Calculations on double perovskite Nd2MgIrO6 with r²SCAN yield a square root of the a-axis mean-square displacement of Nd at 298 K of 0.075 angstrom, a root mean square displacement (RMSD) of Nd along the crystallographic b axis at 298 K of 0.069 angstrom, a root-mean-square displacement of neodymium along the c axis at 298 K of 0.072 angstrom, a square root of the a-axis mean-square displacement of Mg at 298 K of 0.072 angstrom, a root mean square displacement (RMSD) of Mg along the crystallographic b axis at 298 K of 0.070 angstrom and a root-mean-square displacement of magnesium along the c axis at 298 K of 0.070 angstrom. Calculations on Gd2SiO4Te (Pbcm) with r²SCAN yield a square root of the a-axis mean-square displacement of Gd at 298 K of 0.069 angstrom, a root mean square displacement (RMSD) of Gd along the crystallographic b axis at 298 K of 0.077 angstrom, a root-mean-square displacement of gadolinium along the c axis at 298 K of 0.087 angstrom, a square root of the a-axis mean-square displacement of Si at 298 K of 0.060 angstrom, a root mean square displacement (RMSD) of Si along the crystallographic b axis at 298 K of 0.066 angstrom and a root-mean-square displacement of silicon along the c axis at 298 K of 0.064 angstrom. With r2SCAN+U, we obtain for monoclinic Ca2MnRhO6 (P21/m, #11) a square root of the a-axis mean-square displacement of Rh at 298 K of 0.054 angstrom, a root mean square displacement (RMSD) of Rh along the crystallographic b axis at 298 K of 0.050 angstrom, a root-mean-square displacement of rhodium along the c axis at 298 K of 0.052 angstrom, a square root of the a-axis mean-square displacement of O at 298 K of 0.077 angstrom, a root mean square displacement (RMSD) of O along the crystallographic b axis at 298 K of 0.078 angstrom and a root-mean-square displacement of oxygen along the c axis at 298 K of 0.080 angstrom. Calculations on orthorhombic CsYZnTe3 (Cmcm, #63) with r2SCAN+rVV10 yield a square root of the a-axis mean-square displacement of Zn at 298 K of 0.130 angstrom, a root mean square displacement (RMSD) of Zn along the crystallographic b axis at 298 K of 0.148 angstrom, a root-mean-square displacement of zinc along the c axis at 298 K of 0.118 angstrom, a square root of the a-axis mean-square displacement of Te at 298 K of 0.111 angstrom, a root mean square displacement (RMSD) of Te along the crystallographic b axis at 298 K of 0.123 angstrom and a root-mean-square displacement of tellurium along the c axis at 298 K of 0.113 angstrom. Calculations on orthorhombic Li2PdO2 (Immm, #71) with r²SCAN yield a square root of the a-axis mean-square displacement of O at 298 K of 0.070 angstrom, a root mean square displacement (RMSD) of O along the crystallographic b axis at 298 K of 0.091 angstrom and a root-mean-square displacement of oxygen along the c axis at 298 K of 0.075 angstrom. With r2SCAN+U, we obtain for weberite Na2NiInF7 a square root of the a-axis mean-square displacement of In at 298 K of 0.081 angstrom, a root mean square displacement (RMSD) of In along the crystallographic b axis at 298 K of 0.081 angstrom, a root-mean-square displacement of indium along the c axis at 298 K of 0.083 angstrom, a square root of the a-axis mean-square displacement of F at 298 K of 0.117 angstrom, a root mean square displacement (RMSD) of F along the crystallographic b axis at 298 K of 0.112 angstrom and a root-mean-square displacement of fluorine along the c axis at 298 K of 0.128 angstrom. With r2SCAN+U, we obtain for trigonal TiSnNbO6 (P-31c, #163) a root-mean-square displacement of oxygen along the c axis at 298 K of 0.076 angstrom and an rms displacement of O perpendicular to c at 298 K of 0.073 angstrom. Calculations on orthorhombic calcium borohydride diammoniate (Ca(NH3)2(BH4)2) (Pbcn, #60) with r2SCAN+rVV10 yield a square root of the a-axis mean-square displacement of N at 298 K of 0.166 angstrom, a root mean square displacement (RMSD) of N along the crystallographic b axis at 298 K of 0.176 angstrom, a root-mean-square displacement of nitrogen along the c axis at 298 K of 0.149 angstrom, a square root of the a-axis mean-square displacement of H at 298 K of 0.256 angstrom, a root mean square displacement (RMSD) of H along the crystallographic b axis at 298 K of 0.268 angstrom and a root-mean-square displacement of hydrogen along the c axis at 298 K of 0.247 angstrom. Calculations on rhombohedral TlErTe2 (R-3m, #166) with r2SCAN+rVV10 yield a root-mean-square displacement of thallium along the c axis at 298 K of 0.145 angstrom, an rms displacement of Tl perpendicular to c at 298 K of 0.153 angstrom, a root-mean-square displacement of erbium along the c axis at 298 K of 0.111 angstrom, an rms displacement of Er perpendicular to c at 298 K of 0.094 angstrom, a root-mean-square displacement of tellurium along the c axis at 298 K of 0.105 angstrom and an rms displacement of Te perpendicular to c at 298 K of 0.099 angstrom. With r²SCAN, we obtain for orthorhombic zinc tellurite (ZnTeO3) (Pbca, #61) a square root of the a-axis mean-square displacement of Zn at 298 K of 0.105 angstrom, a root mean square displacement (RMSD) of Zn along the crystallographic b axis at 298 K of 0.088 angstrom, a root-mean-square displacement of zinc along the c axis at 298 K of 0.107 angstrom, a square root of the a-axis mean-square displacement of Te at 298 K of 0.085 angstrom, a root mean square displacement (RMSD) of Te along the crystallographic b axis at 298 K of 0.087 angstrom and a root-mean-square displacement of tellurium along the c axis at 298 K of 0.091 angstrom. Calculations on monoclinic YScW2N6 (C2/c, #15) with r²SCAN yield a square root of the a-axis mean-square displacement of Y at 298 K of 0.069 angstrom, a root mean square displacement (RMSD) of Y along the crystallographic b axis at 298 K of 0.070 angstrom, a root-mean-square displacement of yttrium along the c axis at 298 K of 0.064 angstrom, a square root of the a-axis mean-square displacement of Sc at 298 K of 0.077 angstrom, a root mean square displacement (RMSD) of Sc along the crystallographic b axis at 298 K of 0.072 angstrom and a root-mean-square displacement of scandium along the c axis at 298 K of 0.072 angstrom. With r²SCAN, we obtain for orthorhombic ordered K0.75Li0.25Si (Pnma, #62) a square root of the a-axis mean-square displacement of K at 298 K of 0.171 angstrom, a root mean square displacement (RMSD) of K along the crystallographic b axis at 298 K of 0.207 angstrom, a root-mean-square displacement of potassium along the c axis at 298 K of 0.165 angstrom, a square root of the a-axis mean-square displacement of Li at 298 K of 0.162 angstrom, a root mean square displacement (RMSD) of Li along the crystallographic b axis at 298 K of 0.173 angstrom and a root-mean-square displacement of lithium along the c axis at 298 K of 0.210 angstrom. With r²SCAN, we obtain for 6H-CaAlSi (P63/mmc) a root-mean-square displacement of calcium along the c axis at 298 K of 0.095 angstrom, an rms displacement of Ca perpendicular to c at 298 K of 0.105 angstrom, a root-mean-square displacement of aluminum along the c axis at 298 K of 0.200 angstrom, an rms displacement of Al perpendicular to c at 298 K of 0.079 angstrom, a root-mean-square displacement of silicon along the c axis at 298 K of 0.130 angstrom and an rms displacement of Si perpendicular to c at 298 K of 0.078 angstrom. Calculations on Zn3CoO4 (Pmn21) with r2SCAN+U yield a square root of the a-axis mean-square displacement of Zn at 298 K of 0.086 angstrom, a root mean square displacement (RMSD) of Zn along the crystallographic b axis at 298 K of 0.087 angstrom, a root-mean-square displacement of zinc along the c axis at 298 K of 0.090 angstrom, a square root of the a-axis mean-square displacement of Co at 298 K of 0.084 angstrom, a root mean square displacement (RMSD) of Co along the crystallographic b axis at 298 K of 0.085 angstrom and a root-mean-square displacement of cobalt along the c axis at 298 K of 0.090 angstrom. With r²SCAN, we obtain for monoclinic LiSr2Be(B2O5)(BO3) (P21/c, #14) a square root of the a-axis mean-square displacement of Li at 298 K of 0.141 angstrom, a root mean square displacement (RMSD) of Li along the crystallographic b axis at 298 K of 0.111 angstrom, a root-mean-square displacement of lithium along the c axis at 298 K of 0.111 angstrom, a square root of the a-axis mean-square displacement of Sr at 298 K of 0.095 angstrom, a root mean square displacement (RMSD) of Sr along the crystallographic b axis at 298 K of 0.086 angstrom and a root-mean-square displacement of strontium along the c axis at 298 K of 0.094 angstrom. With r²SCAN, we obtain for hexagonal FeTa3S6 (P6322, #182) a root-mean-square displacement of iron along the c axis at 298 K of 0.076 angstrom, an rms displacement of Fe perpendicular to c at 298 K of 0.090 angstrom, a root-mean-square displacement of tantalum along the c axis at 298 K of 0.066 angstrom, an rms displacement of Ta perpendicular to c at 298 K of 0.059 angstrom, a root-mean-square displacement of sulfur along the c axis at 298 K of 0.072 angstrom and an rms displacement of S perpendicular to c at 298 K of 0.069 angstrom. With r2SCAN+rVV10, we obtain for orthorhombic Ba2MgSe3 (Pnma, #62) a square root of the a-axis mean-square displacement of Ba at 298 K of 0.107 angstrom, a root mean square displacement (RMSD) of Ba along the crystallographic b axis at 298 K of 0.098 angstrom, a root-mean-square displacement of barium along the c axis at 298 K of 0.106 angstrom, a square root of the a-axis mean-square displacement of Mg at 298 K of 0.103 angstrom, a root mean square displacement (RMSD) of Mg along the crystallographic b axis at 298 K of 0.104 angstrom and a root-mean-square displacement of magnesium along the c axis at 298 K of 0.109 angstrom. Calculations on Sr2PbO4 (Pbam) with r²SCAN yield a square root of the a-axis mean-square displacement of Sr at 298 K of 0.074 angstrom, a root mean square displacement (RMSD) of Sr along the crystallographic b axis at 298 K of 0.089 angstrom, a root-mean-square displacement of strontium along the c axis at 298 K of 0.074 angstrom, a square root of the a-axis mean-square displacement of Pb at 298 K of 0.074 angstrom, a root mean square displacement (RMSD) of Pb along the crystallographic b axis at 298 K of 0.065 angstrom and a root-mean-square displacement of lead along the c axis at 298 K of 0.066 angstrom. With r²SCAN, we obtain for orthorhombic SrCuScSe3 (Cmcm, #63) a square root of the a-axis mean-square displacement of Sc at 298 K of 0.091 angstrom, a root mean square displacement (RMSD) of Sc along the crystallographic b axis at 298 K of 0.100 angstrom, a root-mean-square displacement of scandium along the c axis at 298 K of 0.096 angstrom, a square root of the a-axis mean-square displacement of Se at 298 K of 0.089 angstrom, a root mean square displacement (RMSD) of Se along the crystallographic b axis at 298 K of 0.094 angstrom and a root-mean-square displacement of selenium along the c axis at 298 K of 0.095 angstrom. With r2SCAN+U, we obtain for ErMnO3 (Pnma) a square root of the a-axis mean-square displacement of Er at 298 K of 0.061 angstrom, a root mean square displacement (RMSD) of Er along the crystallographic b axis at 298 K of 0.070 angstrom, a root-mean-square displacement of erbium along the c axis at 298 K of 0.068 angstrom, a square root of the a-axis mean-square displacement of Mn at 298 K of 0.068 angstrom, a root mean square displacement (RMSD) of Mn along the crystallographic b axis at 298 K of 0.058 angstrom and a root-mean-square displacement of manganese along the c axis at 298 K of 0.060 angstrom. With r2SCAN+U, we obtain for monoclinic SrCo2O4 (P21/m, #11) a square root of the a-axis mean-square displacement of O at 298 K of 0.061 angstrom, a root mean square displacement (RMSD) of O along the crystallographic b axis at 298 K of 0.069 angstrom and a root-mean-square displacement of oxygen along the c axis at 298 K of 0.064 angstrom. Calculations on Zn2GeS4 (I-42m) with r²SCAN yield a root-mean-square displacement of zinc along the c axis at 298 K of 0.111 angstrom, an rms displacement of Zn perpendicular to c at 298 K of 0.105 angstrom, a root-mean-square displacement of germanium along the c axis at 298 K of 0.084 angstrom, an rms displacement of Ge perpendicular to c at 298 K of 0.094 angstrom, a root-mean-square displacement of sulfur along the c axis at 298 K of 0.102 angstrom and an rms displacement of S perpendicular to c at 298 K of 0.097 angstrom. Calculations on monoclinic Ba5Ru2O9(O2) (C2/c, #15) with r²SCAN yield a square root of the a-axis mean-square displacement of O at 298 K of 0.121 angstrom, a root mean square displacement (RMSD) of O along the crystallographic b axis at 298 K of 0.148 angstrom and a root-mean-square displacement of oxygen along the c axis at 298 K of 0.097 angstrom. With r²SCAN, we obtain for monoclinic dicalcium ruthenate (Ca2RuO4) (P21/c, #14) a square root of the a-axis mean-square displacement of O at 298 K of 0.092 angstrom, a root mean square displacement (RMSD) of O along the crystallographic b axis at 298 K of 0.092 angstrom and a root-mean-square displacement of oxygen along the c axis at 298 K of 0.099 angstrom.